r2SCAN+rVV10 predicts that YSc7C6 (R3, #146) has a heat of formation of -0.61 eV atom⁻¹. r2SCAN meta-GGA predicts that BaPtAl (P213) has a density of 7.29 g/cm3, a ΔE vs. competing phases of -26 meV per atom, a cohesive energy (E_coh) of 4.69 eV atom⁻¹ and a DOS at the Fermi level of 0.61 per eV per atom. r2SCAN meta-GGA predicts that the (102) surface of ScSF (P42/mmc) has a surface energy per unit area of 0.84 J/m^2. the study of a molecule's splitting in DFT (r2SCAN, on a path from the gas that only a learned potential relaxed) predicts that the (001) surface of Sr6Ge2V3O16 (I4/mmm) (remark: on (001)) has a dissociative adsorption barrier of gas-phase H2O (r2SCAN) of 0.00 eV. the study of adsorption in HSE06 (starting from r2SCAN's structures) predicts that the (10-14) surface of beta-MoB2 (R-3m, #166) has a HSE06 ΔE_ads(O) of -0.80 eV. r2SCAN+U predicts that Ca7Mn8AsTe8O48 (P1, #1) (remark: the magnetic order is undecided) has a total magnetic moment per atom of 0.01 μB per atom. r2SCAN meta-GGA predicts that Ti8O15 (C2/m, #12) has a bulk modulus K of 189 GPa. r2SCAN meta-GGA predicts that HfZr2N2 (R-3m, #166) has a mean atomic volume of 14.3 Å3/atom. r2SCAN meta-GGA gives Zr5ZnSn3 (P63/mcm, #193) a total magnetic moment per atom of 0.00 μB per atom. r2SCAN meta-GGA gives V5PtZn2 (P-4m2, #115) a mean atomic volume of 13.4 Å3/atom. r2SCAN+U gives CuV2O5 (P-1, #2) a shear modulus of 37 GPa and an elastic modulus of 99 GPa. G0W0 from r2SCAN gives SrNdGaO4 (Cmcm, #63) (against: CdTe) (remark: 4f levels left out) a one-shot GW band gap of 5.58 eV. r2SCAN meta-GGA gives CaPb2MgO6 (R-3, #148) a heat of formation of -1.85 eV atom⁻¹. r2SCAN meta-GGA predicts that the (001) surface of ThCr2Si2-type NdCo2Si2 (spin-restricted) has a surface energy per unit area of 1.62 J/m^2. r2SCAN+rVV10 gives Nb4C3 (C2/c, #15) a mean atomic volume of 12.6 Å3/atom. r2SCAN meta-GGA predicts that Sc5Hg2B8 (Immm, #71) has a total magnetic moment per atom of 0.00 μB per atom. r2SCAN+rVV10 gives SrB2O4 (P21/c, #14) a heat of formation of -2.98 eV atom⁻¹. r2SCAN meta-GGA predicts that the (001) surface of HfZr2Ni2 (C2/m, #12) (spin-restricted) has a work function Φ of 3.80 eV. r2SCAN meta-GGA predicts that Ti2AlGeSbTe (P-4m2, #115) has a calculated band gap of 0.00 eV. r2SCAN meta-GGA gives TiVC (I-42d, #122) a density of 5.11 g/cm3, a ΔE vs. competing phases of 69 meV per atom, a cohesive energy (E_coh) of 6.28 eV atom⁻¹ and a DOS at the Fermi level of 0.44 per eV per atom. HSE06+D3 predicts that Mg2Zn2As2Te (R-3m, #166) has a calculated lowest direct bandgap of 1.88 eV, a calculated electronic band gap Eg with SOC included of 0.72 eV, a density of 5.44 g/cm3 and a ΔE vs. competing phases of 5 meV per atom. r2SCAN+DMFT at 600 K with a fixed double counting, paramagnetic gives YCo2Al (Pmma, #51) (double counting: fixed, kelvin: 600) a DMFT gap in the paramagnetic phase of 0.0 eV. r2SCAN meta-GGA predicts that the (0001) surface of Zr6Ni7Sn6 (P3m1, #156) (spin-restricted) has a surface energy per unit area of 1.74 J/m^2. r2SCAN meta-GGA gives HgBeO2 (I-4m2, #119) a high-frequency dielectric constant ε∞ (r2SCAN) of 5.59. r2SCAN meta-GGA gives ZrSiS (P4/nmm) a total magnetic moment per atom of 0.00 μB per atom. r2SCAN meta-GGA gives Sc5RuS4 (I4/m, #87) a heat of formation of -1.68 eV atom⁻¹. r2SCAN meta-GGA gives the (100) surface of V5S8 (C2/m) an adsorption energy of the undissociated H2O molecule with the r²SCAN meta-GGA of -0.97 eV. r2SCAN meta-GGA predicts that Rh2TiIn (I4/mmm, #139) has a mean atomic volume of 15.5 Å3/atom. r2SCAN+rVV10 gives In7As5Te3 (R3m, #160) a bulk modulus K of 46 GPa. r2SCAN meta-GGA gives Y3Pd8Si8 (P4/mmm) a total magnetic moment per atom of 0.00 μB per atom. r2SCAN meta-GGA gives the (20-21) surface of LaNi6Ge4 (P-6m2, #187) (spin-restricted) a surface energy per unit area of 1.27 J/m^2. r2SCAN+U predicts that the (001) surface of Mn35Sb2O40 (P-1, #2) (on: cation) has an adsorption energy of CO at a cation site of -0.31 eV.